Simulation summary

rev-vdW-DF2 gives SiCl$_{4}$ adsorbed on Si-terminated C54 TiSi$_{2}$(111) with 8.8 × 10¹⁴ atoms/cm² of predeposited Si (1.36 nm² cell) a longest Cl–Si bond in the adsorbed species of 2.04 Å.

rev-vdW-DF2 predicts that SiCl4 adsorbed on Ni/Si-terminated NiSi(111) precovered with 2.6 Si per nm² (1.16 nm² cell) has a longest Cl–Si bond in the adsorbed species of 2.04 Å.

rev-vdW-DF2 gives SiHCl$_{3}$ surface species on a TaSi$_{2}$(10$\bar{1}$2) slab with silicon termination (remark: some starts fell apart, so it may be short-lived) a longest Cl–Si bond in the adsorbed species of 2.05 Å and an intra-adsorbate Si–H bond length of 1.48 Å.